{"formula": "Sc5MgB4N4", "sg": "R-3m", "xc": "r2SCAN meta-GGA", "volume [Å³/atom]": 11}
{"formula": "monoclinic Co6FeSi3", "sg": "#11", "xc": "r2SCAN meta-GGA", "volume [Å³/atom]": 11}
{"formula": "orthorhombic Zn2GeS2", "sg": "#44", "xc": "r2SCAN meta-GGA", "volume [Å³/atom]": 20}
{"formula": "cubic ZnCo3", "sg": "#221", "xc": "r2SCAN meta-GGA", "volume [Å³/atom]": 11}
{"formula": "Cs2Cd2Te3", "sg": "C2/c", "xc": "r2SCAN meta-GGA", "volume [Å³/atom]": 42}
{"formula": "orthorhombic SnLu3Se2", "sg": "#71", "xc": "r2SCAN meta-GGA", "volume [Å³/atom]": 25}
{"formula": "YAlSi2", "sg": "Cmcm", "xc": "r2SCAN+rVV10", "volume [Å³/atom]": 18}
{"formula": "tetragonal PbIn2Li", "sg": "#123", "xc": "r2SCAN meta-GGA", "volume [Å³/atom]": 25}
{"formula": "monoclinic HfSc2MgDy6S14", "sg": "#6", "xc": "r2SCAN+rVV10", "volume [Å³/atom]": 21}
{"formula": "cubic ordered IrGa0.5Al0.5", "sg": "#225", "xc": "r2SCAN meta-GGA", "volume [Å³/atom]": 14}
{"formula": "tetragonal In2Cs2Sb2I", "sg": "#139", "xc": "r2SCAN+rVV10", "volume [Å³/atom]": 41}
{"formula": "orthorhombic Sn2SrS3", "sg": "#44", "xc": "r2SCAN+rVV10", "volume [Å³/atom]": 26}